## gaseous Fe(acac), name: (acetylacetonato)iron
G0W0@ωB97X-D3(BJ)//ωB97X-D3(BJ) results
remark: not checked against measurements; a ground state's spin is unsure
E_B of occupied level 13 (numbered from the HOMO, degenerate levels grouped): 13.1 eV
E_B of occupied level 14 (numbered from the HOMO, degenerate levels grouped): 13.3 eV
E_B of occupied level 15 (numbered from the HOMO, degenerate levels grouped): 13.8 eV
E_B of occupied level 16 (numbered from the HOMO, degenerate levels grouped): 13.9 eV
E_B of occupied level 17 (numbered from the HOMO, degenerate levels grouped): 14.0 eV
E_B of occupied level 18 (numbered from the HOMO, degenerate levels grouped): 14.3 eV